Calculated properties

formula, space group, case, functional, remark, result
ordered Ga₀.₈Al₀.₂P₀.₆Sb₀.₄, Cm, "Pb-on-Ga substitution (site 2 of 4), 1 in 12", r²SCAN+rVV10, -, calculated widest gap in the density of states around E_F 0.333 eV; calculated E_gap (HOMO-LUMO) 0.000 eV
VPt₄S₃Se₇, Cm, "nanosheet, 1 layer", r²SCAN+D3(BJ), doubtful, E_vac − E_VBM 5.42 eV
Ca₂Pt₂Ga, P-1, "Li-on-Ga substitution, 1 in 6", HSEsol, -, electronic density of states near the Fermi level (within about 0.4 eV) 0.300 states/eV per atom
FeCo2Ni2, R-3m, -, PET-OMat-S (machine-learned potential), -, volume 11.0 Å³ per atom
ilmenite nickel titanium trioxide, -, "Cl-on-O substitution, 1 in 24", r2SCAN meta-GGA, not the ground state, total spin moment per cell 15 Bohr magnetons; largest local spin magnetic moment μ_spin 1.652 Bohr magnetons
Ti₃TaMn₂, -, "film, in (101) orientation,, about 11 Å thick (on the ordered crystal's own axes)", r2SCAN meta-GGA, -, electronic density of states near the Fermi level (within about 0.2 eV) 0.846 states/eV per atom; spin polarization near E_F -8.28 %; largest local spin magnetic moment μ_spin 4.120 Bohr magnetons
VBr₂I, Cmcm, "S-on-Br substitution, 1 in 16", r²SCAN+D3(BJ)-ATM, -, total spin moment per cell 15 Bohr magnetons; largest local spin magnetic moment μ_spin 1.942 Bohr magnetons
ZrReSe₄, -, nanosheet, r²SCAN+D3(BJ)-ATM, -, work function 5.46 eV
V₂WRh, P4/mmm, "(110) face, 6.4 Å film", DFT (PBEsol), -, electronic density of states near the Fermi level (within about 0.2 eV) 1.297 states/eV per atom
Pd₃Ag₄, Immm, "(100) face, 7.0 Å film", WC, -, work function 4.45 eV
dirubidium rhodizonate, C2/m, "neutral vacant C site (site 2 of 2), 28-atom cell", HLE17, -, calculated widest gap in the density of states around E_F 2.171 eV; calculated E_gap (HOMO-LUMO) 0.727 eV
PtAg₈, I4/mmm, "(001) face, 4.0 Å film", HSE06 hybrid DFT, -, calculated energy band gap 0.00 eV